First-principles data

transition-state theory on HSE06-D3(BJ)//r2SCAN+rVV10 predicts that the reaction O-H* + MoF6 → O-MoF5* + HF at a full inhibitor layer of butylphosphonic acid (bound by BuPO3H2 + OH* → PC4H10O3* + H2O; 3.4 per nm²), less one molecule per cell, on amorphous SiO2 with 4.1 OH per 100 Å² of surface (1.45 nm² cell, gas at 10 Pa) (remark: not checked against measurements; an unconfirmed saddle; one patch of a glass that a learned potential made; the separated products may be too high; the slab has a lower form; with estimated vibrations) has a log10(net TOF / s⁻¹) at 250 °C, without competing reactions of -6.6, a log10(net TOF / s⁻¹) at 400 °C, without competing reactions of -5.3 and a log10(net TOF / s⁻¹) at 550 °C, without competing reactions of -4.5.
HISS predicts that Co on Hf's site in HfZrO4 (Pc) (net spin 3 μB at charge -2 and 2 μB at charge -3) (remark: a lower electronic state was found; such values missed their lab check) has a vertical optical transition energy for electron ionization at q = -3 of 1.50 eV.
HSE06 predicts that the complex formed by a substitutional C impurity at the O site and a substitutional C impurity at the O site in HfO2 (No. 29) (in its lowest form at each charge) (remark: not checked against measurements) has a relaxation volume ΔV_rel of the +2 charge state, Fermi energy at the valence band edge of 8.9 Å3, a relaxation volume in charge state +2 with the Fermi level at the conduction band minimum of 11.7 Å3, a strain derivative of the defect formation energy, dE_f/dε, for biaxial tension in the (001) plane, q = +2, EF at the VBM of -326 meV/% and a formation energy strain slope, uniaxial tension ∥ [100], q = +2, EF − E_VBM = 0 of -136 meV/%.
scalar-relativistic Hartree-Fock predicts that the Zr + La system (two neutral atoms in free space) (lowest electronic state found, classical scattering by the repulsive part of the potential, by centre-of-mass energy) (remark: not checked against measurements) has a momentum transfer cross-section σmt at a collision energy of 100 eV of 5.74 Å², a momentum transfer cross-section σmt at a collision energy of 300 eV of 3.62 Å², a momentum transfer cross-section σmt at a collision energy of 1000 eV of 1.95 Å² and a momentum transfer cross-section σmt at a collision energy of 3000 eV of 1.04 Å².
HSE06 on r2SCAN geometries gives Fd-3m diamond doped to a level of 2.8×10²¹/cm³ by replacing 1.56% of its C with N (periodic array of neutral dopants, at the undoped r2SCAN lattice, site symmetry 3m, no spin-orbit coupling) (remark: not checked against measurements) a computed center of gravity of the majority-spin in-gap impurity band relative to the valence-band maximum of 2.40 eV, a computed bottom of the majority-spin impurity band in the band gap, measured from the valence band maximum of 2.00 eV, a computed E_top − E_VBM of the majority-spin in-gap impurity band of 2.54 eV, an electron occupancy of the in-gap impurity band in the majority-spin channel of 100 %, a degree of localisation on N of the majority-spin impurity band in the gap of 27 % and a fraction of the majority-spin in-gap impurity band localized on the nearest neighbors of N of 48 %.
RPBE ΔSCF on r2SCAN+rVV10 geometries gives a Co atom (in C5H5Co; bonded to 5 C, and to 3 Ru of the surface) of the adsorbed product of the step Co(C5H5)(CO)* → Co(C5H5)* + CO* (earlier: CoCp(CO)2 dissociates at its bond to CO) on uncovered (0001) face of ruthenium (coverage 0.99 per nm²) (remark: its lab check passed, but had no case like this; not fully relaxed in its magnetic state; may be in another magnetic state; its calibration, in a metal, may not carry over; the product may have lower forms; less sure for a transition metal in a compound) a BE(Co 2p3/2) relative to the Fermi edge with single-line experimental calibration of 778.47 eV.
r2SCAN+rVV10 predicts that one NO molecule in hydrogenated amorphous silicon nitride (SiN:H) with 20% H (modelled as Si44N62H26) (at one cell's lowest site, centred 2.05 Å from the nearest atom of the undisturbed glass, closest contact N to H 2.15 Å, at rest) (remark: the glass is a bond-switching model; the search can miss sites where the gas takes an electron or reacts) has a rigid-host harmonic ω_max of the guest of 1850 cm⁻¹, a 2nd highest harmonic vibrational wavenumber of the guest in the rigid glass of 290 cm⁻¹, a 3rd highest harmonic eigenfrequency of the guest with the glass immobilised of 190 cm⁻¹, a harmonic wavenumber ν̃ of the 4th highest guest mode in a rigid glass matrix of 150 cm⁻¹, a harmonic wavenumber ν̃ of the 5th highest guest mode in a rigid glass matrix of 110 cm⁻¹ and a harmonic wavenumber ν̃ of the 6th highest guest mode in a rigid glass matrix of 90 cm⁻¹.
HSE06 at r2SCAN's lattice predicts that the complex formed by a substitutional C impurity at the Si site and a substitutional Ti impurity at the Si site in β-Si3N4 (charge 0, Cs symmetry) has a mean C–N distance (defect C to 2 N neighbours) of 1.493 angstrom.
HISS predicts that one H atom captured in an O vacancy in a-InSnZnO_x (In:Sn:Zn = 3:1:2) (remark: a learned potential made the glass; not checked against measurements; leaves out levels buried in the valence band; some of its traps are shallow in r2SCAN, and may ionise in a larger cell) has a site-to-site standard deviation of the filled Kohn-Sham defect level, q = -1 of 0.38 eV.
LDA gives tetragonal (P42/nmc) Hf0.5Zr0.5O2 with Al on 12.5% of the cation sites, Si on 6.25% of the cation sites and compensating vacancies on 3.12% of the O sites (stress-free, one quasi-random Hf13Zr13Al4Si2O62 cell) (remark: not checked against measurements; the tetragonal cell is distorted, and is tetragonal only on average) a smallest of the three pseudocubic lattice parameters of 4.963 angstrom, an intermediate edge length of the pseudocubic cell of 4.996 angstrom and a longest pseudocubic lattice constant of 5.123 angstrom.
PBEsol (partly with r2SCAN force constants) + T-matrix and Boltzmann transport gives a substitutional Se impurity at the O site in ZnInGaO4 (No. 160) (ordered model, (1 Ga + 3 Zn)-coordinated O site, neutral, 1e20 defects/cm³) (remark: the same calculation in r2SCAN missed its lab check; the real, disordered material conducts heat much less well) a 300 K lattice thermal conductivity k⊥c of 19.2 W/m·K and a lattice thermal conductivity along the c axis at 300 K of 15.6 W/m·K.
rev-vdW-DF2 on r2SCAN+rVV10 geometries predicts that one H2O molecule in hydrogenated amorphous silicon carbonitride (SiCN:H) with 21% H (modelled as Si46N32C26H28) (at one cell's bottleneck, in a ring of 9 Si, 4 C and 5 N atoms, centred 1.68 Å from the nearest atom of the undisturbed glass, closest contact H to N 1.52 Å) (remark: not checked against measurements; the glass is a bond-switching model; for the intact gas, which may also react with the glass) has a permeation activation energy EP (maximum along the most favorable pathway through the glass, measured from the free gas) of 0.79 eV and a diffusion energy barrier ΔE_diff (top of the easiest pathway through the glass, with the lowest-energy site as zero) of 1.50 eV.
B3LYP-D4/C-PCM with no outer waters predicts that aqueous [HfBr(OH)3(H2O)2] (distorted octahedral, singlet) has a largest harmonic wavenumber of 3850 cm⁻¹.
r2SCAN+rVV10 gives SiCl4 on clean tetragonal SrTiO3(001) with an outermost SrO layer (coverage 0.83 per nm², intact) (remark: the real surface's reconstruction is left out; a bond of the surface opens) a deformation energy of the surface of 1.40 eV, a ΔE_def of the adsorbate of 4.25 eV, an interaction energy (E_int) of the distorted fragments, adsorbate and surface of -8.96 eV, a nonlocal correlation contribution to the adsorption energy (dispersion) of -0.37 eV, a ΔZPVE upon adsorption of 0.02 eV and a highest harmonic wavenumber of the adsorbate of 963 cm⁻¹.
HSE06 on r2SCAN geometries predicts that β-Ga2O3 (C2/m) with Ta on 4.17% of the Ga sites (1.6×10²¹ cm⁻³) (periodic array of neutral dopants, site beside 6 O, at the undoped r2SCAN lattice, no spin-orbit coupling) (remark: this method missed its lab check) has a computed dopant-induced band-gap change ΔEg between host-derived band edges of -0.024 eV.
r2SCAN predicts that an In atom (neighbours O at 2.09, 2.11, 2.18, 2.24 and 2.31 Å; nearest metal Zn at 3.09 Å; 5.22 Å from the defect) at an O vacancy (charge +1; the missing O was bonded to 2 Ga and 2 Zn; nearest metals Ga at 1.8 Å, Ga at 1.9 Å, Zn at 2.5 Å, Zn at 2.7 Å and Zn at 3.3 Å) in non-crystalline In–Ga–Zn oxide with [In]:[Ga]:[Zn] = 1:1:4 (remark: not checked against measurements; a learned potential made the glass; it may ionize in a larger cell; this method's Ga and In couplings were 30 to 70% too small in two measured radicals; the isotropic part lacks core polarization; this form is never the stable one in HSE06) has a ¹¹⁵In isotropic hyperfine coupling constant of 186 MHz, a smallest-magnitude eigenvalue of the In-115 hyperfine matrix of 184 MHz, a ¹¹⁵In hyperfine coupling tensor principal component (intermediate in magnitude) of 184 MHz and a largest-magnitude eigenvalue of the In-115 hyperfine matrix of 190 MHz.